Calculated properties

* tetragonal α-cristobalite SiO₂(101) with single silanols (4.9 per square nanometre) and 2.5 added HF per square nanometre, one impact of a neutral 50 eV Ar atom, incident along the surface normal, aim point 0.1 Å from the topmost Si, trajectory 0.65 Å from F (0.4 Å above the top) and 0.10 Å from Si (1.1 Å below the top), T = 0 K, depth measured down from the topmost host atom (negative above): r²SCAN molecular dynamics (remark: one trajectory, not a mean) depth of the impinging particle after 0.8 fs of simulation time -3.53 angstrom, depth of the impinging particle after 5 fs of simulation time -2.88 angstrom, depth of the impinging particle after 9.2 fs of simulation time -2.24 angstrom, depth of the impinging particle after 13.4 fs of simulation time -1.62 angstrom, depth of the impinging particle after 16.1 fs of simulation time -1.28 angstrom, depth of the impinging particle after 19.2 fs of simulation time -0.98 angstrom
* bare Si₀.₅Ge₀.₅(100)-p(2×2) with asymmetric dimers, one impact of a neutral 50 eV Ar atom, incident along the normal, aimed at a point 0.1 Å from the highest atom, which is Ge, on a line that passes 0.09 Å from Ge at the top and 1.84 Å from Ge 1.7 Å below the top, slab at 0 K, at the moment of the greatest force on the projectile: r²SCAN molecular dynamics (remark: the slab is thin for this impact; one trajectory, not a mean) height of the topmost host atom minus that of the projectile -1.19 angstrom
* Si(100)-(2×1), with one F on each dimer atom, one impact of a neutral 25 eV Cl atom, incident along the normal, on a line that passes 1.31 Å from Si 2.5 Å below the top and 0.63 Å from Si 3.9 Å below the top, slab at 0 K, depths below the host's highest atom, negative above it: r²SCAN molecular dynamics (remark: one trajectory, not a mean) depth of the impinging particle after 0.8 fs of simulation time -3.98 angstrom, depth of the impinging particle after 6.2 fs of simulation time -3.35 angstrom, depth of the impinging particle after 11.6 fs of simulation time -2.72 angstrom, depth of the impinging particle after 17 fs of simulation time -2.09 angstrom, depth of the impinging particle after 22.4 fs of simulation time -1.46 angstrom, depth of the impinging particle after 27.9 fs of simulation time -0.83 angstrom
* hydroxylated m-HfO₂(-111) slab, 2.3 OH nm⁻² terminal and 2.3 OH nm⁻² bridging, one impact of a neutral 25 eV Ar atom, incident along the normal, aimed at a point 0.1 Å from the highest Hf atom, on a line that passes 1.78 Å from O 0.7 Å below the top and 0.10 Å from Hf 1.7 Å below the top, slab at 0 K, depths below the host's highest atom, negative above it: r²SCAN molecular dynamics (remark: one trajectory, not a mean) depth of the impinging particle after 39.7 fs of simulation time -0.16 angstrom, depth of the impinging particle after 48.7 fs of simulation time -0.78 angstrom, depth of the impinging particle after 57.7 fs of simulation time -1.42 angstrom
* bare Mo(110) surface, one impact of a neutral 35 eV Ar atom, perpendicular incidence, nominal impact point 0.1 Å from the topmost Mo, incidence axis 0.10 Å from Mo in the top layer and 1.47 Å from Mo 2.1 Å below that layer, T_s = 0 K, depth zero at the host's topmost atom and increasing into the bulk: r²SCAN molecular dynamics (remark: one trajectory, not a mean) depth of the impinging particle after 1 fs of simulation time -4.17 angstrom, depth of the impinging particle after 6 fs of simulation time -3.52 angstrom, depth of the impinging particle after 11 fs of simulation time -2.87 angstrom, depth of the impinging particle after 16 fs of simulation time -2.22 angstrom, depth of the impinging particle after 21.4 fs of simulation time -1.58 angstrom, depth of the impinging particle after 25.2 fs of simulation time -1.32 angstrom
* unterminated amorphous Al₂O₃, one impact of a neutral 35 eV Ar atom, normal incidence, aim offset 0.1 Å from the highest Al atom, miss distances 0.10 Å from Al 0.5 Å under the top and 1.69 Å from O at the top, slab 0 K, depth below the host's highest atom, negative above: r²SCAN molecular dynamics (remark: one trajectory, not a mean; a learned potential made the glass) depth of the impinging particle after 1 fs of simulation time -3.37 angstrom, depth of the impinging particle after 6 fs of simulation time -2.72 angstrom, depth of the impinging particle after 11 fs of simulation time -2.07 angstrom, depth of the impinging particle after 16 fs of simulation time -1.43 angstrom, depth of the impinging particle after 22.3 fs of simulation time -0.76 angstrom, depth of the impinging particle after 46.6 fs of simulation time -0.62 angstrom